Simulation summary

bare W(110) surface, (cyclopentadienyl)tris(dimethylamido)hafnium adsorbed on a full inhibitor layer of aniline (bound by aniline → C6H6N* + ½ H2; 2.7 per nm²), less one molecule per cell,, 1.48 nm² periodic slab, gas held at 10 Pa by transition-state theory on optB88-vdW//r2SCAN+rVV10 (remark: not checked against measurements; its electronic state is in doubt; with estimated vibrations) -> log10 θ_mol,eq (fractional, non-reactive) at 250 °C -3.8
amorphous HfO2 with 6.7 OH per nm², GaCl3 adsorbed on a full inhibitor layer of (dimethylamino)trimethylsilane (bound by SiMe3(NMe2) + H* → SiC3H9* + C2H7N; 2.5 per nm²), 1.19 nm² cell, gas at 10 Pa by transition-state theory on ωB97M-V//r2SCAN+rVV10 (remark: not checked against measurements; one patch of a glass that a learned potential made; with estimated vibrations) -> log10 θ_mol,eq (fractional, non-reactive) at 250 °C 0.0
bare Ru(0001) surface, tricarbonyl(trimethylenemethane)ruthenium adsorbed on a full inhibitor layer of benzenethiol (bound by PhSH → C6H5S* + ½ H2; 1.9 per nm²), 1.57 nm² periodic slab, gas held at 10 Pa by transition-state theory on r2SCAN+rVV10 (remark: not checked against measurements; with estimated vibrations) -> log10 θ_mol,eq (fractional, non-reactive) at 250 °C -8.4
amorphous SiO2 surface with an OH density of 4.1 nm⁻², bis(N,N'-diisopropylacetamidinato)cobalt adsorbed, 1.45 nm² periodic slab, gas held at 10 Pa by transition-state theory on optB88-vdW//r2SCAN+rVV10 (remark: not checked against measurements; one patch of a glass that a learned potential made; the slab has a lower form) -> log10 θ_mol,eq (fractional, non-reactive) at 250 °C -0.3
TiN(100) (clean surface), H2 adsorbed on a full inhibitor layer of acetic acid (bound by AcOH → C2H3O2* + ½ H2; 5.6 per nm²), 1.78 nm² periodic slab, gas held at 10 Pa by transition-state theory on optB88-vdW//r2SCAN+rVV10 (remark: r2SCAN+rVV10 missed its lab check on layers' densities and losses) -> log10 θ_mol,eq (fractional, non-reactive) at 250 °C -7.9